## AgIn2Se3I (P1)
r²SCAN+rVV10 results
calculated lowest direct bandgap: 1.28 eV

## GaSbO3 (R3m)
r²SCAN+rVV10 results
εs: 14.6

## Li5SbO5 (C2/m)
r²SCAN+rVV10 results
net magnetization: 0.00 μB per atom

## Li2ICl (P3m1)
r²SCAN+rVV10 results
heat of formation: -1.70 eV atom⁻¹

## Ba2FeAuO5 (Pmmm)
DFT (r2SCAN) results
maximum local magnetic moment: 3.55 μ_B
magnetization: 0.40 T
spin polarization ratio at the Fermi energy (absolute value): 48 %
energy of the lowest non-ferromagnetic order relative to the ferromagnetic state: 12 meV per magnetic atom

## thorium monoarsenide (Fm-3m)
PET-MAD, quasi-harmonic to first order, on a structure that the potential relaxed and DFT didn't results
thermal expansion coefficient along the c axis at 300 K from a machine-learned potential: 8.1 ppm/°C

## Pd2AgCd (I4/mmm)
DFT (r2SCAN) results
average volume per atom: 16.4 Å3/atom

## Lu2ZrSe4 (Cmmm)
r²SCAN+rVV10 results
average volume per atom: 23.9 Å3/atom